{"compound": "Si–N scission of a water-solvated silicon nitride cluster (Si(NH2)2F-NHSiH3) by H3PO4 in combination with the H3O⁺ cation", "system": "microsolvated by 3 additional H2O, c(preassociated etchant) = 1 mol/L, associative path", "method": "PBE0-D3(BJ)/SMD//B3LYP-D4", "remark": "this method missed its lab check", "free energy of the pre-reaction complex with respect to the isolated reactants at 25 °C [kJ mol⁻¹]": -16.4, "Gibbs free energy of the first intermediate (adduct) relative to the separated reactants at 25 °C [kJ mol⁻¹]": -43.5, "G(TS2, 3 H transfers) − G(separated reactants) at 25 °C [kJ mol⁻¹]": -41.5, "ΔG of the second intermediate vs. separated reactants (adduct, 25 °C) [kJ mol⁻¹]": -79.6, "Gibbs free energy of TS3 (Si-O bond formation) relative to the separated reactants at 25 °C [kJ mol⁻¹]": -30.5, "relative free energy ΔG of the adduct INT3 at 25 °C with the separated reactants as reference [kJ mol⁻¹]": -74.2}